First-principles data

Zn₂GaFe₃ in P6/mmm, hexagonal (on the lattice of Fe3GaSn2) was studied in PBEsol, where its electronic density of states near the Fermi level (within about 0.4 eV) equals 1.050 states/eV per atom, its highest zone-center phonon frequency of the computed cell equals 256.3 cm-1 and its maximum spin magnetic moment on a single atom equals 2.356 Bohr magnetons.

Cd₂BaO₃ in Immm, orthorhombic was studied in PBEsol, where its incompressibility equals 107 GPa.

InLiK₂Br₂Cl₄ in P1, triclinic was studied in PBEsol, where its ε(0) equals 7.0.

Within r2SCAN+rVV10, Ta2W2Ir in I4/mmm is found to have an atomic volume of 16.3 Å3/atom.

Within PET-MAD-S 1.6 (machine-learned potential), L12 Ir₃Nb (+3% uniaxial strain along [110], other dimensions held) is found to have a lowest q = 0 optical phonon frequency ν_opt (minus sign if imaginary) of 102.7 cm-1.

Within r²SCAN, AlInSc₃N₅ in R3m, rhombohedral (remark: without LO-TO splitting) is found to have a maximum zone-center phonon frequency (no LO-TO splitting) of 701 cm-1.

Within r²SCAN, Co₂Mo in Immm, orthorhombic (+2% biaxial strain in the (001) plane) (remark: without LO-TO splitting) is found to have a maximum zone-center phonon frequency (no LO-TO splitting) of 256 cm-1.

Within SOGGA, In2Al2PSb3 in P3m1 is found to have a lowest q = 0 optical phonon frequency ν_opt (minus sign if imaginary) of 26.55 cm-1.

Pb₂Cs₂I₂Cl₃Br in Amm2, orthorhombic (+1.8% shear strain between [100] and [001]) was studied in r2SCAN+rVV10, where its computed smallest valence-to-conduction band gap at the same k-point equals 2.090 eV.

Ga₂Y in Cmcm, orthorhombic (on the lattice of ScGa2) was studied in r²SCAN, where its lowest q = 0 optical phonon frequency ν_opt (minus sign if imaginary) equals 11.86 cm-1.

In3Ga2N4As in R3m was studied in PBEsol, where its electronic density of states near the Fermi level (within about 0.2 eV) equals 0.037 states/eV per atom.

Within HSE06, AuPtCa₂ in P4/mmm, tetragonal is found to have a stiffness matrix element C33 of 82.48 GPa, a stiffness matrix element C44 of 29.46 GPa, a ν (Hill average) of 0.311, a polycrystalline longitudinal sound velocity of 3.270 km s⁻¹, a shear sound speed (polycrystalline) of 1.714 km s⁻¹ and an elastic-constant Debye temperature T_D of 201.4 K.

Within DD-RSH-CAM, InAsO₄ in I4₁/amd, tetragonal is found to have a computed energy gap of 5.20 eV.

Within PBEsol, In₃PSb₂ in P3m1, trigonal is found to have an elastic-constant Debye temperature T_D of 212.4 K.

Within PBEsol, Sr₂GeSiN₄ in I4̄, tetragonal (on the lattice of Ca2GeSiN4) is found to have a lowest q = 0 optical phonon frequency ν_opt (minus sign if imaginary) of 150.0 cm-1, a mean clamped-ion dielectric constant of 5.386, a static refractive index n(0) averaged over directions of 2.321 and a signed birefringence (n_ε − n_ω) of -0.096.

Within r2SCAN+SOC, Ru₂B in Pnnm, orthorhombic is found to have a formation energy from the elements of -0.01 eV atom⁻¹.

Within HISS, Au₅Ni in Cmmm, orthorhombic is found to have a computed energy gap of 0.00 eV.

Within AM05, ordered Sr₀.₇₅Ca₀.₂₅Se₂ in P2, monoclinic is found to have a mixing energy relative to SrSe₂ and CaSe₂ in the C2/c structure of 3.310 meV per atom.

MgZnCd5Te7 in Cm was studied in PET-OMat-S (machine-learned potential), where its formation energy from the elements equals -0.52 eV atom⁻¹.

Ca2Pd3Si in R-3m was studied in WC, where its computed energy gap equals 0.00 eV.

Within optPBE-vdW, AlPtW₆ in Pm3̄, cubic is found to have an electronic density of states near the Fermi level (within about 0.2 eV) of 0.450 states/eV per atom.

Within HSE06, Mg₂Pt₂La in P4/mmm, tetragonal is found to have a formation energy from the elements of -0.96 eV atom⁻¹.

Au₅Mn in P6̄2m, hexagonal (+6.75% shear strain between [0001] and [1-100]) was studied in PBEsol+SOC, where its computed energy gap equals 0.00 eV.

RbKO2 in C2/c was studied in PBEsol, where its formation energy from the elements equals -1.08 eV atom⁻¹.